DFT results

- AlInGa4P4As2 in Cm: GGA-PBEsol unit cell dimension a 6.838 Å, lattice parameter b 11.86 Å, c-axis lattice parameter 6.837 Å
- tetragonal Al3In in I4/mmm, no. 139, cadmium replacing aluminum (site 2 of 2), on 1 of 24 sublattice sites: GGA-PBEsol unit cell dimension a 4.178 Å, c-axis lattice parameter 8.611 Å, average distance from the impurity site to the 12 nearest atoms 3.017 Å, ΔV/V (per-atom volumes) 1.068 %
- orthorhombic antimony sulfide bromide in Pnma, no. 62, chlorine replacing sulfur, on 1 of 8 sublattice sites: PBE+D3(BJ) unit cell dimension a 8.055 Å, lattice parameter b 4.000 Å, c-axis lattice parameter 9.762 Å, average distance from the impurity site to the 3 nearest atoms 2.787 Å, ΔV/V (per-atom volumes) 0.618 %
- orthorhombic disodium trisulfide in Cmc21, no. 36: r²SCAN unit cell dimension a 6.905 Å, lattice parameter b 9.014 Å, c-axis lattice parameter 6.789 Å, D_calc 2.234 g cm⁻³, average nearest-neighbor distance 2.408 Å, average distance from S to the nearest atom 2.087 Å